Simulation summary

rhombohedral In7S10 (R32, #155) was studied in r²SCAN+rVV10, where its root-mean-square displacement of indium along the c axis at 298 K equals 0.119 angstrom, its u_rms,⊥c(In, 298 K) equals 0.132 angstrom, its root-mean-square displacement of sulfur along the c axis at 298 K equals 0.141 angstrom and its u_rms,⊥c(S, 298 K) equals 0.134 angstrom. rhombohedral Ba3Cr2S6 (R-3c, #167) was studied in r²SCAN, where its root-mean-square displacement of barium along the c axis at 298 K equals 0.106 angstrom, its u_rms,⊥c(Ba, 298 K) equals 0.096 angstrom, its root-mean-square displacement of chromium along the c axis at 298 K equals 0.082 angstrom, its u_rms,⊥c(Cr, 298 K) equals 0.082 angstrom, its root-mean-square displacement of sulfur along the c axis at 298 K equals 0.090 angstrom and its u_rms,⊥c(S, 298 K) equals 0.094 angstrom. Within r²SCAN, rhombohedral ordered In0.5Ga0.5O (R-3m, #166) is found to have a root-mean-square displacement of indium along the c axis at 298 K of 0.073 angstrom, a u_rms,⊥c(In, 298 K) of 0.085 angstrom, a root-mean-square displacement of gallium along the c axis at 298 K of 0.069 angstrom, a u_rms,⊥c(Ga, 298 K) of 0.059 angstrom, a root-mean-square displacement of oxygen along the c axis at 298 K of 0.066 angstrom and a u_rms,⊥c(O, 298 K) of 0.069 angstrom. Within r²SCAN+rVV10, monoclinic ThTe2I2 (C2/m, #12) is found to have a square root of the a-axis mean-square displacement of Th at 298 K of 0.115 angstrom, a root-mean-square displacement of thorium atoms along b at 298 K of 0.105 angstrom, a root-mean-square displacement of thorium along the c axis at 298 K of 0.129 angstrom, a square root of the a-axis mean-square displacement of Te at 298 K of 0.149 angstrom, a root-mean-square displacement of tellurium atoms along b at 298 K of 0.142 angstrom and a root-mean-square displacement of tellurium along the c axis at 298 K of 0.160 angstrom. monoclinic YSc2In3Se6 (C2/m, #12) was studied in r²SCAN+rVV10, where its square root of the a-axis mean-square displacement of In at 298 K equals 0.162 angstrom, its root-mean-square displacement of indium atoms along b at 298 K equals 0.163 angstrom, its root-mean-square displacement of indium along the c axis at 298 K equals 0.240 angstrom, its square root of the a-axis mean-square displacement of Se at 298 K equals 0.100 angstrom, its root-mean-square displacement of selenium atoms along b at 298 K equals 0.101 angstrom and its root-mean-square displacement of selenium along the c axis at 298 K equals 0.112 angstrom. monoclinic Ca5Si2N6 (C2/c, #15) was studied in r²SCAN, where its square root of the a-axis mean-square displacement of Ca at 298 K equals 0.098 angstrom, its root-mean-square displacement of calcium atoms along b at 298 K equals 0.091 angstrom, its root-mean-square displacement of calcium along the c axis at 298 K equals 0.091 angstrom, its square root of the a-axis mean-square displacement of Si at 298 K equals 0.064 angstrom, its root-mean-square displacement of silicon atoms along b at 298 K equals 0.070 angstrom and its root-mean-square displacement of silicon along the c axis at 298 K equals 0.062 angstrom. AgCrSnS4 (Imma) was studied in r²SCAN, where its square root of the a-axis mean-square displacement of Sn at 298 K equals 0.099 angstrom, its root-mean-square displacement of tin atoms along b at 298 K equals 0.084 angstrom, its root-mean-square displacement of tin along the c axis at 298 K equals 0.087 angstrom, its square root of the a-axis mean-square displacement of S at 298 K equals 0.088 angstrom, its root-mean-square displacement of sulfur atoms along b at 298 K equals 0.088 angstrom and its root-mean-square displacement of sulfur along the c axis at 298 K equals 0.088 angstrom. monoclinic Tb3Si2S8I (C2/c, #15) was studied in r²SCAN, where its square root of the a-axis mean-square displacement of Tb at 298 K equals 0.104 angstrom, its root-mean-square displacement of terbium atoms along b at 298 K equals 0.097 angstrom, its root-mean-square displacement of terbium along the c axis at 298 K equals 0.103 angstrom, its square root of the a-axis mean-square displacement of Si at 298 K equals 0.092 angstrom, its root-mean-square displacement of silicon atoms along b at 298 K equals 0.091 angstrom and its root-mean-square displacement of silicon along the c axis at 298 K equals 0.081 angstrom. tetragonal CuGa5Te8 (P-42m, #111) was studied in r²SCAN+rVV10, where its root-mean-square displacement of copper along the c axis at 298 K equals 0.128 angstrom, its u_rms,⊥c(Cu, 298 K) equals 0.137 angstrom, its root-mean-square displacement of gallium along the c axis at 298 K equals 0.114 angstrom, its u_rms,⊥c(Ga, 298 K) equals 0.112 angstrom, its root-mean-square displacement of tellurium along the c axis at 298 K equals 0.106 angstrom and its u_rms,⊥c(Te, 298 K) equals 0.110 angstrom. Within r²SCAN+U, MgCoCr4O8 (I-4m2) is found to have a root-mean-square displacement of magnesium along the c axis at 298 K of 0.070 angstrom, a u_rms,⊥c(Mg, 298 K) of 0.068 angstrom, a root-mean-square displacement of cobalt along the c axis at 298 K of 0.067 angstrom, a u_rms,⊥c(Co, 298 K) of 0.067 angstrom, a root-mean-square displacement of chromium along the c axis at 298 K of 0.058 angstrom and a u_rms,⊥c(Cr, 298 K) of 0.057 angstrom. trigonal CaPtGeO6 (P-31c, #163) was studied in r²SCAN, where its root-mean-square displacement of oxygen along the c axis at 298 K equals 0.089 angstrom and its u_rms,⊥c(O, 298 K) equals 0.080 angstrom. Within r²SCAN+U, Cr(SeO3)F (P-1) is found to have a square root of the a-axis mean-square displacement of O at 298 K of 0.105 angstrom, a root-mean-square displacement of oxygen atoms along b at 298 K of 0.089 angstrom, a root-mean-square displacement of oxygen along the c axis at 298 K of 0.081 angstrom, a square root of the a-axis mean-square displacement of F at 298 K of 0.066 angstrom, a root-mean-square displacement of fluorine atoms along b at 298 K of 0.109 angstrom and a root-mean-square displacement of fluorine along the c axis at 298 K of 0.119 angstrom. tetragonal K5La4Si4O16F (I-4, #82) was studied in r²SCAN, where its root-mean-square displacement of potassium along the c axis at 298 K equals 0.106 angstrom, its u_rms,⊥c(K, 298 K) equals 0.102 angstrom, its root-mean-square displacement of lanthanum along the c axis at 298 K equals 0.082 angstrom, its u_rms,⊥c(La, 298 K) equals 0.072 angstrom, its root-mean-square displacement of silicon along the c axis at 298 K equals 0.067 angstrom and its u_rms,⊥c(Si, 298 K) equals 0.073 angstrom. Within r²SCAN, monoclinic K2SiO2(NH2)2 (P21/c, #14) is found to have a square root of the a-axis mean-square displacement of H at 298 K of 0.192 angstrom, a root-mean-square displacement of hydrogen atoms along b at 298 K of 0.198 angstrom and a root-mean-square displacement of hydrogen along the c axis at 298 K of 0.171 angstrom. FrK2Au3Bi2 (R-3m) was studied in r²SCAN+rVV10, where its root-mean-square displacement of bismuth along the c axis at 298 K equals 0.128 angstrom and its u_rms,⊥c(Bi, 298 K) equals 0.155 angstrom. LiMgAsO4 (Pnma) was studied in r²SCAN, where its square root of the a-axis mean-square displacement of Li at 298 K equals 0.173 angstrom, its root-mean-square displacement of lithium atoms along b at 298 K equals 0.131 angstrom, its root-mean-square displacement of lithium along the c axis at 298 K equals 0.114 angstrom, its square root of the a-axis mean-square displacement of Mg at 298 K equals 0.074 angstrom, its root-mean-square displacement of magnesium atoms along b at 298 K equals 0.078 angstrom and its root-mean-square displacement of magnesium along the c axis at 298 K equals 0.079 angstrom. tetragonal BaNd2CoS5 (I4/mcm, #140) was studied in r²SCAN, where its root-mean-square displacement of sulfur along the c axis at 298 K equals 0.099 angstrom and its u_rms,⊥c(S, 298 K) equals 0.102 angstrom. Within r²SCAN, RbLi6(BO3)2F (Pnma) is found to have a square root of the a-axis mean-square displacement of B at 298 K of 0.077 angstrom, a root-mean-square displacement of boron atoms along b at 298 K of 0.093 angstrom, a root-mean-square displacement of boron along the c axis at 298 K of 0.081 angstrom, a square root of the a-axis mean-square displacement of O at 298 K of 0.089 angstrom, a root-mean-square displacement of oxygen atoms along b at 298 K of 0.122 angstrom and a root-mean-square displacement of oxygen along the c axis at 298 K of 0.089 angstrom. orthorhombic Ba2ZnSb2 (Ibam, #72) was studied in r²SCAN+rVV10, where its square root of the a-axis mean-square displacement of Sb at 298 K equals 0.110 angstrom, its root-mean-square displacement of antimony atoms along b at 298 K equals 0.107 angstrom and its root-mean-square displacement of antimony along the c axis at 298 K equals 0.103 angstrom. Within r²SCAN, AuCd-type NbPt is found to have a square root of the a-axis mean-square displacement of Nb at 298 K of 0.060 angstrom, a root-mean-square displacement of niobium atoms along b at 298 K of 0.064 angstrom, a root-mean-square displacement of niobium along the c axis at 298 K of 0.059 angstrom, a square root of the a-axis mean-square displacement of Pt at 298 K of 0.060 angstrom, a root-mean-square displacement of platinum atoms along b at 298 K of 0.055 angstrom and a root-mean-square displacement of platinum along the c axis at 298 K of 0.060 angstrom. MgAl3SiO6(BO3) (Pnma) was studied in r²SCAN, where its square root of the a-axis mean-square displacement of Si at 298 K equals 0.053 angstrom, its root-mean-square displacement of silicon atoms along b at 298 K equals 0.057 angstrom, its root-mean-square displacement of silicon along the c axis at 298 K equals 0.059 angstrom, its square root of the a-axis mean-square displacement of B at 298 K equals 0.080 angstrom, its root-mean-square displacement of boron atoms along b at 298 K equals 0.057 angstrom and its root-mean-square displacement of boron along the c axis at 298 K equals 0.055 angstrom. LiMnAs (P4/nmm) was studied in r²SCAN, where its root-mean-square displacement of lithium along the c axis at 298 K equals 0.126 angstrom, its u_rms,⊥c(Li, 298 K) equals 0.132 angstrom, its root-mean-square displacement of manganese along the c axis at 298 K equals 0.099 angstrom, its u_rms,⊥c(Mn, 298 K) equals 0.091 angstrom, its root-mean-square displacement of arsenic along the c axis at 298 K equals 0.089 angstrom and its u_rms,⊥c(As, 298 K) equals 0.089 angstrom. Within r²SCAN, monoclinic calcium hydroxide (Ca(OH)2) (C2/c, #15) is found to have a square root of the a-axis mean-square displacement of H at 298 K of 0.172 angstrom, a root-mean-square displacement of hydrogen atoms along b at 298 K of 0.184 angstrom and a root-mean-square displacement of hydrogen along the c axis at 298 K of 0.206 angstrom. monoclinic sodium yttrium bromide (Na3YBr6) (P21/c, #14) was studied in r²SCAN+rVV10, where its square root of the a-axis mean-square displacement of Br at 298 K equals 0.169 angstrom, its root-mean-square displacement of bromine atoms along b at 298 K equals 0.160 angstrom and its root-mean-square displacement of bromine along the c axis at 298 K equals 0.175 angstrom. Within r²SCAN+U, orthorhombic CaZnCo2F8 (Cmmm, #65) is found to have a square root of the a-axis mean-square displacement of Co at 298 K of 0.084 angstrom, a root-mean-square displacement of cobalt atoms along b at 298 K of 0.100 angstrom, a root-mean-square displacement of cobalt along the c axis at 298 K of 0.076 angstrom, a square root of the a-axis mean-square displacement of F at 298 K of 0.138 angstrom, a root-mean-square displacement of fluorine atoms along b at 298 K of 0.133 angstrom and a root-mean-square displacement of fluorine along the c axis at 298 K of 0.099 angstrom. rhombohedral MgFe2SnO6 (R3, #146) was studied in r²SCAN+U, where its root-mean-square displacement of magnesium along the c axis at 298 K equals 0.074 angstrom, its u_rms,⊥c(Mg, 298 K) equals 0.069 angstrom, its root-mean-square displacement of iron along the c axis at 298 K equals 0.066 angstrom, its u_rms,⊥c(Fe, 298 K) equals 0.062 angstrom, its root-mean-square displacement of tin along the c axis at 298 K equals 0.059 angstrom and its u_rms,⊥c(Sn, 298 K) equals 0.056 angstrom. tetragonal tetrapalladium sulfide (Pd4S) (P-421c, #114) was studied in r²SCAN, where its root-mean-square displacement of palladium along the c axis at 298 K equals 0.092 angstrom, its u_rms,⊥c(Pd, 298 K) equals 0.089 angstrom, its root-mean-square displacement of sulfur along the c axis at 298 K equals 0.094 angstrom and its u_rms,⊥c(S, 298 K) equals 0.084 angstrom. Within r²SCAN, Cu4ZnFeGe2S8 (Amm2) is found to have a square root of the a-axis mean-square displacement of Cu at 298 K of 0.118 angstrom, a root-mean-square displacement of copper atoms along b at 298 K of 0.118 angstrom, a root-mean-square displacement of copper along the c axis at 298 K of 0.116 angstrom, a square root of the a-axis mean-square displacement of Zn at 298 K of 0.103 angstrom, a root-mean-square displacement of zinc atoms along b at 298 K of 0.104 angstrom and a root-mean-square displacement of zinc along the c axis at 298 K of 0.108 angstrom. Within r²SCAN, orthorhombic Co3Ga2Ge (Cmmm, #65) is found to have a square root of the a-axis mean-square displacement of Ge at 298 K of 0.072 angstrom, a root-mean-square displacement of germanium atoms along b at 298 K of 0.067 angstrom and a root-mean-square displacement of germanium along the c axis at 298 K of 0.065 angstrom. hexagonal InMo3Se3 (P63/m, #176) was studied in r²SCAN, where its root-mean-square displacement of indium along the c axis at 298 K equals 0.240 angstrom, its u_rms,⊥c(In, 298 K) equals 0.242 angstrom, its root-mean-square displacement of molybdenum along the c axis at 298 K equals 0.063 angstrom, its u_rms,⊥c(Mo, 298 K) equals 0.090 angstrom, its root-mean-square displacement of selenium along the c axis at 298 K equals 0.091 angstrom and its u_rms,⊥c(Se, 298 K) equals 0.112 angstrom. hexagonal RbAgTe (P63/mmc, #194) was studied in r²SCAN+rVV10, where its root-mean-square displacement of rubidium along the c axis at 298 K equals 0.134 angstrom, its u_rms,⊥c(Rb, 298 K) equals 0.149 angstrom, its root-mean-square displacement of silver along the c axis at 298 K equals 0.163 angstrom, its u_rms,⊥c(Ag, 298 K) equals 0.128 angstrom, its root-mean-square displacement of tellurium along the c axis at 298 K equals 0.162 angstrom and its u_rms,⊥c(Te, 298 K) equals 0.109 angstrom. monoclinic BiScSe3 (P21/m, #11) was studied in r²SCAN+rVV10, where its square root of the a-axis mean-square displacement of Se at 298 K equals 0.104 angstrom, its root-mean-square displacement of selenium atoms along b at 298 K equals 0.100 angstrom and its root-mean-square displacement of selenium along the c axis at 298 K equals 0.125 angstrom.